{"formula": "Hf-doped CaTiO3 perovskite (4 Hf replacing Ti per 8 f.u.)", "case": "one quasi-random cell, stress-free, space group P1, pseudocubic axes a ≤ b ≤ c", "xc": "PBEsol on r2SCAN+rVV10 geometries", "remark": "not checked against measurements", "average Born effective charge of Ca along the a axis [e]": 2.40, "⟨Z*bb⟩ of Ca [e]": 2.43, "mean Ca Born charge Z* parallel to the c axis [e]": 2.48, "average Born effective charge of Ti along the a axis [e]": 5.91, "⟨Z*bb⟩ of Ti [e]": 5.98, "mean Ti Born charge Z* parallel to the c axis [e]": 5.90}
{"formula": "Ca-doped SrZrO3 perovskite (6 Ca replacing Sr per 8 f.u.)", "case": "one quasi-random cell, stress-free, space group P21/m, pseudocubic axes a ≤ b ≤ c", "xc": "PBEsol on r2SCAN+rVV10 geometries", "remark": "not checked against measurements", "average Born effective charge of Ca along the a axis [e]": 2.37, "⟨Z*bb⟩ of Ca [e]": 2.39, "mean Ca Born charge Z* parallel to the c axis [e]": 2.53, "average Born effective charge of Sr along the a axis [e]": 2.38, "⟨Z*bb⟩ of Sr [e]": 2.63, "mean Sr Born charge Z* parallel to the c axis [e]": 2.34}
{"formula": "perovskite CaTiO3 with 4 Y for Ca and 4 Al for Ti in 8 formula units", "case": "one quasi-random cell, stress-free, space group P1, pseudocubic axes a ≤ b ≤ c", "xc": "PBEsol on r2SCAN+rVV10 geometries", "remark": "not checked against measurements", "average Born effective charge of Ca along the a axis [e]": 2.45, "⟨Z*bb⟩ of Ca [e]": 2.49, "mean Ca Born charge Z* parallel to the c axis [e]": 2.59, "average Born effective charge of Y along the a axis [e]": 3.78, "⟨Z*bb⟩ of Y [e]": 3.96, "mean Y Born charge Z* parallel to the c axis [e]": 3.84}
{"formula": "perovskite BaTiO3 with 6 Ca for Ba in 8 formula units", "case": "one quasi-random cell, stress-free, space group P42mc, pseudocubic axes a ≤ b ≤ c", "xc": "PBEsol on r2SCAN+rVV10 geometries", "remark": "not checked against measurements", "average Born effective charge of Ca along the a axis [e]": 2.51, "⟨Z*bb⟩ of Ca [e]": 2.51, "mean Ca Born charge Z* parallel to the c axis [e]": 2.57, "average Born effective charge of Ba along the a axis [e]": 2.76, "⟨Z*bb⟩ of Ba [e]": 2.76, "mean Ba Born charge Z* parallel to the c axis [e]": 2.79}
{"formula": "rocksalt MgO with 4 Mg replaced by Ca in a supercell of 16 formula units", "case": "one quasi-random cell, stress-free, space group P1, pseudocubic axes a ≤ b ≤ c", "xc": "PBEsol on r2SCAN+rVV10 geometries", "remark": "not checked against measurements", "average Born effective charge of Ca along the a axis [e]": 2.30, "⟨Z*bb⟩ of Ca [e]": 2.28, "mean Ca Born charge Z* parallel to the c axis [e]": 2.38, "average Born effective charge of Mg along the a axis [e]": 2.02, "⟨Z*bb⟩ of Mg [e]": 2.02, "mean Mg Born charge Z* parallel to the c axis [e]": 2.02}
{"formula": "perovskite (CaTiO3)_8 containing 3 Ca-site La and 3 Ti-site Al", "case": "one quasi-random cell, stress-free, space group P1, pseudocubic axes a ≤ b ≤ c", "xc": "PBEsol on r2SCAN+rVV10 geometries", "remark": "not checked against measurements", "average Born effective charge of Ca along the a axis [e]": 2.55, "⟨Z*bb⟩ of Ca [e]": 2.52, "mean Ca Born charge Z* parallel to the c axis [e]": 2.72, "average Born effective charge of La along the a axis [e]": 4.16, "⟨Z*bb⟩ of La [e]": 4.35, "mean La Born charge Z* parallel to the c axis [e]": 4.03}
{"formula": "RP-phase Ca2HfO4", "case": "(001) film at +2% biaxial strain, space group Pbca, the ideal Ruddlesden-Popper cell's axes a ≤ b", "xc": "PBEsol on r2SCAN+rVV10 geometries", "remark": "not checked against measurements", "average Born effective charge of Ca along the a axis [e]": 2.32, "⟨Z*bb⟩ of Ca [e]": 2.32, "mean Ca Born charge Z* parallel to the c axis [e]": 2.50, "average Born effective charge of Hf along the a axis [e]": 5.48, "⟨Z*bb⟩ of Hf [e]": 5.48, "mean Hf Born charge Z* parallel to the c axis [e]": 4.81}
{"formula": "anatase polymorph of TiO2 with 1 Ca and 2 Ta incorporated substitutionally at Ti sites for every 8 formula units", "case": "lowest arrangement found, stress-free, space group P1, the ideal anatase cell's axes a ≤ b", "xc": "PBEsol on r2SCAN+rVV10 geometries", "remark": "not checked against measurements", "average Born effective charge of Ca along the a axis [e]": 2.43, "⟨Z*bb⟩ of Ca [e]": 2.57, "mean Ca Born charge Z* parallel to the c axis [e]": 2.72, "average Born effective charge of O along the a axis [e]": -3.03, "⟨Z*bb⟩ of O [e]": -2.95, "mean O Born charge Z* parallel to the c axis [e]": -2.63}
{"formula": "perovskite phase of CaTiO3", "case": "(110) film at +2% biaxial strain, space group Pna21, pseudocubic axes a ≤ b", "xc": "PBEsol on r2SCAN+rVV10 geometries", "remark": "not checked against measurements", "average Born effective charge of Ca along the a axis [e]": 2.44, "⟨Z*bb⟩ of Ca [e]": 2.44, "mean Ca Born charge Z* parallel to the c axis [e]": 2.45, "average Born effective charge of Ti along the a axis [e]": 6.86, "⟨Z*bb⟩ of Ti [e]": 6.86, "mean Ti Born charge Z* parallel to the c axis [e]": 6.27}
{"formula": "RP-phase Ca2TiO4", "case": "(001) film at +2% biaxial strain, space group P42/ncm, the ideal Ruddlesden-Popper cell's axes a ≤ b", "xc": "PBEsol on r2SCAN+rVV10 geometries", "remark": "not checked against measurements", "average Born effective charge of Ca along the a axis [e]": 2.32, "⟨Z*bb⟩ of Ca [e]": 2.32, "mean Ca Born charge Z* parallel to the c axis [e]": 2.63, "average Born effective charge of Ti along the a axis [e]": 6.78, "⟨Z*bb⟩ of Ti [e]": 6.78, "mean Ti Born charge Z* parallel to the c axis [e]": 5.27}
{"formula": "Ca-doped SrTiO3 perovskite (6 Ca replacing Sr per 8 f.u.)", "case": "one quasi-random cell, stress-free, space group P42mc, pseudocubic axes a ≤ b ≤ c", "xc": "PBEsol on r2SCAN+rVV10 geometries", "remark": "not checked against measurements", "average Born effective charge of Ca along the a axis [e]": 2.50, "⟨Z*bb⟩ of Ca [e]": 2.50, "mean Ca Born charge Z* parallel to the c axis [e]": 2.56, "average Born effective charge of Sr along the a axis [e]": 2.45, "⟨Z*bb⟩ of Sr [e]": 2.45, "mean Sr Born charge Z* parallel to the c axis [e]": 2.60}
{"formula": "perovskite phase of CaTiO3", "case": "(001) film clamped to the lattice of LaNiO3, space group P21/m, pseudocubic axes a ≤ b", "xc": "PBEsol on r2SCAN+rVV10 geometries", "remark": "not checked against measurements", "average Born effective charge of Ca along the a axis [e]": 2.41, "⟨Z*bb⟩ of Ca [e]": 2.45, "mean Ca Born charge Z* parallel to the c axis [e]": 2.45, "average Born effective charge of Ti along the a axis [e]": 7.01, "⟨Z*bb⟩ of Ti [e]": 6.98, "mean Ti Born charge Z* parallel to the c axis [e]": 6.96}